According to DD-r2SCAN, Cd$_{Hf}$ in monoclinic HfO$_{2}$ (spin magnetic moments of 1 and 0 μB in charge states +1 and 0, respectively) (remark: the same atoms are lower as another defect; such values missed their lab check) has a reorganisation energy λ for q = +1, starting at the q = 0 equilibrium geometry of 1.10 eV, a Huang-Rhys parameter for charge state +1, from the relaxed geometry of charge state 0 of 33, an accepting-mode phonon energy ħΩ for charge state +1, along the +1/0 configuration coordinate of 28 meV, a reorganisation energy λ for q = 0, starting at the q = +1 equilibrium geometry of 1.36 eV, a Huang-Rhys parameter for charge state 0, from the relaxed geometry of charge state +1 of 38 and an accepting-mode phonon energy ħΩ for charge state 0, along the +1/0 configuration coordinate of 31 meV.